Calculated properties

Q: What does DFT-r2SCAN give for Al₃Ga₈Zn₂ in Cmmm?
A: The unscreened plasma energy of free electrons is 7.73 eV, the least unscreened plasma energy over polarisations is 7.50 eV, the lowest plasmon is 13.85 eV, the plasmonic quality −ε1/ε2 at 633 nm is 1.5, the sunlight absorbed by an opaque piece is 15 % and the daylight through a 10 nm film is 10 %.

Task: estimate the r2SCAN+rVV10 result for C₁₅H₆F₃NO₆S in P-1.
Answer: electrons per atom (filled shells, C 2p) 2.5, band centre from the valence band top (filled shells, C 2p) -5.40 eV, electrons per atom (filled shells, H 1s) 0.6, band centre from the valence band top (filled shells, H 1s) -6.21 eV, electrons per atom (filled shells, O 2p) 4.5 and band centre from the valence band top (filled shells, O 2p) -4.83 eV

Task: estimate the DFT-r2SCAN result for Al₅NiMn₄ in P4/mmm.
Answer: largest spin moment within a sphere 3.14 μB

Task: estimate the DFT-r2SCAN result for Mn₅NbTa₄ in P4/mmm.
Answer: mean Bader charge (Ta) 0.74 e, mean Bader charge (Nb) 0.76 e and mean Bader charge (Mn) -0.74 e

Q: What does r2SCAN+rVV10 give for C12H21F2NO3S in P21?
A: The electron mass (along b) is 11 m_e and the electron mass (at 12° from [10−1]) is 23 m_e.

Q: What does DFT-r2SCAN give for Hf2CrPt in P4/mmm?
A: The site moments (Hf) is -0.15 μB and the site moments (Cr) is 1.19 μB.

Task: estimate the DFT-r2SCAN result for Cu5Au4Al in P-1.
Answer: elastic constant (C11) 216 GPa, elastic constant (C12) 115 GPa, elastic constant (C13) 128 GPa, elastic constant (C22) 217 GPa, elastic constant (C23) 129 GPa and elastic constant (C33) 212 GPa

Q: What does DFT-r2SCAN give for Ni3Pt2Cu in C2/m?
A: The states at the Fermi level is 0.99 per eV per atom.

Task: estimate the r2SCAN+rVV10 result for NpMg₂Rb₃Se₆ in C2/m.
Answer: nearest neighbours (Np–Se) 2.77 Å, nearest neighbours (Mg–Se) 2.79 Å and nearest neighbours (Rb–Se) 3.38 Å

Q: What does DFT-r2SCAN give for Al₃Au₂Ti₃ in Pmmm?
A: The states at the Fermi level per eV per atom of its element (Ti 3d) is 0.72, the states at the Fermi level per eV per atom of its element (Au 5d) is 0.094 and the states at the Fermi level per eV per atom of its element (Al 3p) is 0.15.

Task: estimate the DFT-HSE06 result for Mn₅La₄Si₄O₂₂ in C2/m.
Answer: sizes of the largest moments within atomic spheres (Mn) 4.24 μB

Task: estimate the DFT-r2SCAN result for ZnCu₂RhY₄ in R-3m.
Answer: interband ε2 (0.5 eV) 68, interband ε2 (0.75 eV) 51, interband ε2 (1 eV) 24, interband ε2 (1.25 eV) 15, interband ε2 (1.5 eV) 10 and interband ε2 (2 eV) 8.5

Task: estimate the r2SCAN+rVV10 result for YSrTe₂ in R-3m.
Answer: interband ε2 (3 eV) 2.7 and interband ε2 (5 eV) 8.3

Task: estimate the r2SCAN+rVV10 result for vanadium(IV) sulfide (VS₂) in R3m.
Answer: electrons per atom (filled shells, V 3d) 3.8, band centre from the valence band top (filled shells, V 3d) -2.75 eV, electrons per atom (filled shells, S 3p) 4.4 and band centre from the valence band top (filled shells, S 3p) -3.36 eV

Q: What does DFT-r2SCAN give for Cu₂TmGe₂ in I4/mmm?
A: The interband ε2 (0.5 eV) is 20, the interband ε2 (0.75 eV) is 30, the interband ε2 (1 eV) is 31, the interband ε2 (1.25 eV) is 27, the interband ε2 (1.5 eV) is 27 and the interband ε2 (2 eV) is 15.

Task: estimate the DFT-r2SCAN result for Nb₂Ba₅O₁₀ in Cmc2₁.
Answer: electrons per atom (filled shells, Ba 5p) 5.9, band centre from the valence band top (filled shells, Ba 5p) -11.06 eV, electrons per atom (filled shells, Nb 4d) 2.6, band centre from the valence band top (filled shells, Nb 4d) -3.66 eV, electrons per atom (filled shells, O 2p) 5.1 and band centre from the valence band top (filled shells, O 2p) -2.03 eV